Calculated properties

[binary-encounter-Bethe (BEB) theory on Hartree-Fock orbitals with an ωB97M-V threshold] gaseous Mo(PMe3)2, name: bis(trimethylphosphine)molybdenum (remark: not checked against measurements; Hartree-Fock's electronic state may differ from DFT's): total electron-impact ionization cross section at the peak = 32.4 Å², electron kinetic energy at the ionisation cross-section peak (E_peak) = 64 eV
[PBEsol] coherent epitaxial Ru layer on an fcc Co(100) substrate (remark: the same calculation in r2SCAN+rVV10 missed its lab check on wetting): formation energy per atom of monolayer 1 relative to the unstrained bulk metal (negative = wetting) = 0.49 eV, layer 2 addition energy per atom, relative to the equilibrium bulk metal = 0.65 eV, layer 3 addition energy per atom, relative to the equilibrium bulk metal = 0.50 eV, areal energy cost of depositing the first monolayer from the bulk metal (negative if favorable) = 1.29 J m-2, adsorption energy per atom of the first monolayer, free-atom reference (positive = exothermic) = 7.28 eV, energy of the substrate-capped first monolayer relative to the uncapped overlayer, per film atom = 0.19 eV
[r²SCAN+rVV10] hydroxylated anatase TiO2(001) with 4.7 terminal OH/nm², reaction O-H* + O-Ti(OiPr)3* → (O)2Ti(OiPr)2* + iPrOH (later ligand exchange; following O-H* + Ti(OiPr)4 → O-Ti(OiPr)3* + iPrOH; the grafted Ti is bonded to one O and one OH of the surface), 1.28 nm² cell (remark: this method missed its lab check on barriers): activation energy = 0.13 eV, reverse reaction barrier relative to the adsorbed product state = 0.04 eV, overall reaction barrier, maximum energy rise from any state to a subsequent state, including product desorption = 1.53 eV
[r²SCAN+rVV10] bare Ru(0001), reaction [C6H17N2Si]* + Ru(dmbd)(CO)3 → [C6H17N2Si]Ru(dmbd)(CO)2* + CO (Ru(dmbd)(CO)3 = tricarbonyl(2,3-dimethylbutadiene)ruthenium) at a full inhibitor layer of bis(dimethylamino)dimethylsilane (bound by SiMe2(NMe2)2 → SiC6H17N2* + ½ H2; 1.9 per nm²), 1.57 nm² cell (remark: not checked against measurements; an unconfirmed saddle): apparent barrier (transition state vs. separated reactants) = 1.05 eV, activation energy from the adsorbed state = 1.60 eV
[r2SCAN] Ce-substituted ZrO2 with the tetragonal P42/nmc structure and an Ce cation fraction of 12.5%, clamped to the polar phase's (001) plane at 0% biaxial strain, in its own lowest orientation, one quasi-random Zr28Ce4O64 cell (remark: the same calculation in r2SCAN+rVV10 missed its lab check): direction-averaged clamped-strain static permittivity = 59.3, static permittivity normal to the film at fixed strain, with its fourfold axis in the film's plane = 78.1, minimum principal value of the static relative permittivity tensor at fixed strain = 20.1, ε_2^S (static, ε_1^S ≤ ε_2^S ≤ ε_3^S, principal values) = 76.9, greatest principal value of the static relative permittivity tensor at zero strain change = 80.8
[LAK on r²SCAN geometries] amorphous Ga2O3, Ga atom (neighbours O at 1.90, 1.93, 1.94, 1.94, 2.05 and 2.16 Å; nearest metal Ga at 2.99 Å; 4.32 Å from the defect) at an O vacancy (charge +1; the missing O was bonded to 3 Ga; nearest metals Ga at 1.9 Å, Ga at 2.3 Å, Ga at 2.9 Å, Ga at 3.2 Å and Ga at 3.5 Å) (remark: not checked against measurements; a learned potential made the glass; the isotropic part lacks core polarization; this form is never the stable one in HSE06): isotropic component of the ⁶⁹Ga hyperfine coupling tensor = 24.2 MHz, ⁶⁹Ga hyperfine tensor eigenvalue closest to zero = 23.8 MHz, principal ⁶⁹Ga hyperfine coupling constant of intermediate magnitude = 24.1 MHz, principal ⁶⁹Ga HFCC (largest in magnitude) = 24.8 MHz
[r2SCAN] amorphous In-Ga-Zn oxide (In:Ga:Zn = 2:1:2), O atom (bonded to 1 In and 3 Zn; 2.50 Å from the defect) at an O vacancy (charge +2; the missing O was bonded to 2 In and 1 Zn; nearest metals In at 2.1 Å, In at 2.4 Å, Zn at 2.7 Å, Ga at 3.1 Å and Zn at 3.4 Å) (remark: such values missed their lab check; a learned potential made the glass): nuclear quadrupole coupling constant C_Q of ¹⁷O = 3.12 MHz, quadrupolar asymmetry = 0.38
[ωB97M-V//ωB97X-D3(BJ)] gas-phase dissociative ionization e⁻ + Rh(acac)(chd) → Rh(chd) + acac⁺ (rearranged) + 2 e⁻, acac: acetylacetonato, chd: 1,3-cyclohexadiene (remark: not checked against measurements): thermochemical threshold at 0 K = 12.69 eV
[RPBE//rev-vdW-DF2] loss of one H atom from adsorbed CHC(O)CC(C)O to the Mo(321) surface, leaving CC(O)CC(C)O* and H*: barrier height from the adsorbed reactant to the transition state = 0.98 eV
[transition-state theory on rev-vdW-DF2//r²SCAN+rVV10] a-SiO2 (4.1 OH/nm²), reaction [C6H4N3]* + MoO2Cl2 → Cl* + [C6H4N3]MoO2Cl at a full inhibitor layer of benzotriazole (bound by benzotriazole + OH* → C6H4N3* + H2O; 2.1 per nm²), less one molecule per cell,, 1.45 nm² cell, gas at 10 Pa (remark: not checked against measurements; an unconfirmed saddle; one patch of a glass that a learned potential made; the reference layer relaxed to a lower form; the slab has a lower form; with estimated vibrations): base-10 logarithm of the unimolecular rate constant from the adsorbed state in s⁻¹ at 400 °C = 2.0
[B2GP-PLYP-D3(BJ)//ωB97X-D3(BJ)] the gas-phase dissociative ionization e⁻ + Pd(PF3)2 → Pd(PF3) + PF3⁺ + 2 e⁻ (remark: not checked against measurements): thermochemical threshold at 0 K = 12.63 eV
[rev-vdW-DF2] AlH2(CH2CHCH2) on the mixed aluminum/rhodium-terminated RhAl (110) surface: minimum adsorbate–surface Al–Rh distance = 2.44 angstrom, shortest Al-Al bond length at the adsorbate/surface interface = 2.89 angstrom, minimum adsorbate–surface H–Rh distance = 1.65 angstrom, longest intra-adsorbate Al-C bond length = 2.48 angstrom, longest intra-adsorbate C-C bond length = 1.49 angstrom, Al–H bond length in the adsorbate = 2.01 angstrom
[HSE06-D3(BJ) on r²SCAN+rVV10 geometries] a 4-layer stack of MoSe2 in AbA BcB CaC BcB stacking, sites lettered from the bottom, anions in capitals (remark: not checked against measurements): electrostatic potential offset between vacuum plateaus (top minus bottom) = -48.1 mV, out-of-plane dipole moment per unit area P_2D (positive upward) = -0.426 pC/m
[rev-vdW-DF2//r²SCAN+rVV10] clean Cu(111) surface, reaction [C6H5S]* + RuO4 → [C6H5S]ORuO3* at a full inhibitor layer of benzenethiol (bound by PhSH → C6H5S* + ½ H2; 5.4 per nm²), less one molecule per cell,, 1.48 nm² cell (remark: not checked against measurements; the top may be a constrained point on the way into the layer): apparent barrier (transition state vs. separated reactants) = 0.23 eV
[PBEsol] Co at the Cu(111)/3C-SiC(111) coincidence interface with Si-terminated SiC, one solute atom per 0.72 nm², matched at 13:9 surface cells, rotated by 13.9°, SiC strained by -1.4% and -1.4% (remark: the same calculation in r2SCAN missed its lab check; an idealized interface, with no sites tried inside the SiC; the conductor would break within itself first): Rice-Wang change in cleavage work per impurity atom (negative when embrittling), impurity left on the Cu side of the cleaved interface = 0.51 eV
[HSE06] Cl_O defect in amorphous InGaZnO4, at an O site originally bonded to Zn at 1.96 Å, In at 2.03 Å, In at 2.08 Å, Fermi level at the conduction band minimum, against ½Cl2 and ½O2 (remark: a learned potential made the glass; not checked against measurements; one site in one model; the ion has left its site, so it's more like an interstitial near a neutral vacancy): formation energy of the defect in the -1 charge state = 1.50 eV
[HSE06 (relaxed in HSE06) + transition-state theory with r²SCAN prefactors] doubly H-occupied O vacancy in amorphous indium gallium zinc oxide (In:Ga:Zn = 3:1:1), mean over sites (remark: a learned potential made the glass; not checked against measurements; a larger cell would probably lower r2SCAN's barrier at most sites): decimal logarithm of the per-second rate of the lowest-barrier step from two metal-bonded H to H2 at 100 °C, charge 0 = -1.5, decimal logarithm of the per-second rate of the lowest-barrier step from two metal-bonded H to H2 at 250 °C, charge 0 = 2.7, decimal logarithm of the per-second rate of the lowest-barrier step from two metal-bonded H to H2 at 400 °C, charge 0 = 5.1
[HSE06] monoclinic HfO2 (P21/c), As on O's site, on the O site with 3 Hf neighbours at a mean 2.08 Å, net spin 0 μB at charge +5 and 1 μB at charge +4, in a metastable form at charge +4 (remark: it has rearranged away from the named sites; one charge is never the lowest (negative U)): mass-weighted displacement ΔQ between charge states +5 and +4 = 6.15 amu^½ Å, largest shift in atomic position between the relaxed +5 and +4 charge states = 0.48 angstrom
[HSE06] cubic Sc2O3, interstitial Cu (remark: a lower state may be missing; this method missed its lab check on levels): emission linewidth at 300 K for electron capture by the +2 charge state = 0.75 eV
[ωB97M-V//ωB97X-D3(BJ)] the gas-phase dissociation GaHBr → GaH + Br (remark: not checked against measurements): 0 K bond dissociation energy = 2.23 eV
[r²SCAN+rVV10] rutile TiO2 with 1 Mg for Ti and 1 O vacancy in 8 formula units, lowest arrangement found, (101) film clamped to the lattice of SnO2, space group P1 (remark: not checked against measurements; for one orientation of the dopants): calculated band gap = 2.63 eV
[r²SCAN+rVV10] Ba2ZrO4 (Ruddlesden-Popper), (001) film at -2% biaxial strain, space group I4/mmm, the ideal Ruddlesden-Popper cell's axes a ≤ b (remark: not checked against measurements): unit-cell dimension a = 4.099 angstrom, unit-cell edge length b = 4.099 angstrom, length of lattice vector c = 13.628 angstrom, formula-unit volume = 114.47 Å³, mean angle subtended at a shared anion by adjacent octahedral cations = 180.0 °
[HISS] HfZrO4 (Pc), Cu on the Hf site, net spin 3 μB at charge +2 and 4 μB at charge +1, in a metastable form at charge +2 (remark: the same atoms are lower as another defect; may be a broken-symmetry spin state; one charge is never the lowest (negative U); the spin is unsure; the carrier changes its orbital on the way; the host also self-traps holes; such barriers missed their lab check, and real ones can be far lower): Marcus activation energy for hole capture by the defect in charge state +1 = 0.04 eV
[rev-vdW-DF2//r²SCAN+rVV10] Cl/Ge(001)-(2×1), Cl-covered everywhere but the reaction site, reaction Cl* + H* → HCl(g) (recombinative desorption) at the two atoms of one dimer (Ge-Cl and Ge-H), 2.56 nm² cell (remark: not checked against measurements): energy of reaction to the separated products = 1.53 eV, energy of reaction to the adsorbed products (desorption not included) = 1.10 eV, product desorption energy = 0.43 eV